[r2SCAN+rVV10//rev-vdW-DF2] the reaction Mo(C6H6)(CO)3* + O* → Mo(cyclo[CCHCHCHCHCH])(CO)3* + OH* on Mo(110) (remark: this method puts whole depositions too far uphill): reaction energy (each species adsorbed separately) = 0.91 eV
[HSE06-D3(BJ)//r2SCAN+rVV10] clean Si(001)-(2×1) apart from the reaction site, reaction Br* + H* → HBr(g) (recombinative desorption) at facing atoms of two dimer rows (Si-Br and Si-H), surface supercell of 2.36 nm² (remark: not checked against measurements; a state with two lone dangling bonds may have a lower, spin-polarized form): reaction energy (to the separated products) = 2.72 eV
[RPBE//rev-vdW-DF2] reaction Ru(dmbd)(CO)3* → Ru(CH3C(CH)C(CH2)CH3)(CO)3* + H* on Ru(10-11), dmbd: 2,3-dimethylbutadiene (remark: this method puts whole depositions too far uphill): reaction energy (each species adsorbed separately) = -0.52 eV
[optB88-vdW//rev-vdW-DF2] the reaction RhCl2* → RhCl* + Cl* on Rh(211) precovered with 5.6 CO per nm², 1.07 nm² cell (remark: this method puts whole depositions too far uphill): reaction energy (each species adsorbed separately) = 0.10 eV